Simulation summary

When Zr6AuSn in Pm-3 is calculated with PET-OMAD-S (machine-learned potential), the formation energy is -0.41 eV atom⁻¹.
When CdAl₂B₆ in P6/mmm is calculated with AM05, the formation energy is 0.20 eV atom⁻¹.
We ran GAM on ZnLuAlTe₄ in I4̄ (remark: doubtful: it includes the strain energy of another functional's geometry) and found that its formation energy is -0.29 eV atom⁻¹.
When Al₅Sn₃ in P4/mmm is calculated with r2SCAN, the formation energy is 0.26 eV atom⁻¹.
When C16H4I4N4 in P-1 is calculated with r²SCAN+D3(BJ), the formation energy is 0.18 eV atom⁻¹.
When TaTi₅C₄ in P3m1 is calculated with r²SCAN+D3(BJ)-ATM, the formation energy is -0.81 eV atom⁻¹.
When sodium antimonate (NaSbO₃) in Cmcm is calculated with PBEsol, the formation energy is -1.65 eV atom⁻¹.
When FePd₆Cu in P4/mmm is calculated with HSE06 (remark: doubtful), the formation energy is -0.24 eV atom⁻¹.
When BaAs₂O₄ in R3̄m is calculated with rev-vdW-DF2, the formation energy is -1.65 eV atom⁻¹.
When Ti6Nb3FeIr2 in Cmmm is calculated with PBEsol, the formation energy is -0.39 eV atom⁻¹.
We ran r2SCAN on Lu₃GeS₂ in C2/c and found that its formation energy is -1.82 eV atom⁻¹.
We ran MS2 on AuGaOS in P2₁/c (remark: doubtful: it includes the strain energy of another functional's geometry) and found that its formation energy is -0.78 eV atom⁻¹.
When Ag8Ge in I4/mmm is calculated with LDA, the formation energy is 0.03 eV atom⁻¹.
We ran rSCAN on Ga₂AlN₂Sb in P6₃mc (remark: doubtful: it includes the strain energy of another functional's geometry) and found that its formation energy is -0.32 eV atom⁻¹.
We ran r²SCAN+SOC on Pt₂PbGe₂ in P6₃/mmc and found that its formation energy is -0.30 eV atom⁻¹.
When AlInS2 in R3m is calculated with RPA@r²SCAN, the formation energy is -1.04 eV atom⁻¹.
When MgZrSc5Sn in Amm2 is calculated with r²SCAN+rVV10 (remark: doubtful: it includes the strain energy of another functional's geometry), the formation energy is -0.23 eV atom⁻¹.
We ran HSE06 on InPt5Pd2 in I4/mmm and found that its formation energy is -0.29 eV atom⁻¹.
We ran PBEsol on ordered In₀.₅Al₀.₅BAs₂ in I4̄2m and found that its formation energy is 0.10 eV atom⁻¹.
When YInMn₂O₇ in Imma is calculated with PBEsol, the formation energy is -2.20 eV atom⁻¹.
We ran r²SCAN+SOC on Ta₂Mo₅ in I4/mmm and found that its formation energy is -0.16 eV atom⁻¹.
When Pb₃SnHgTe₅ in R3m is calculated with OFR2, the formation energy is -0.33 eV atom⁻¹.
We ran r2SCAN on Ca₂ZnO₃ in P3̄m1 and found that its formation energy is -2.64 eV atom⁻¹.
When LuCo in Cmcm is calculated with SCAN (remark: doubtful: it includes the strain energy of another functional's geometry), the formation energy is -0.17 eV atom⁻¹.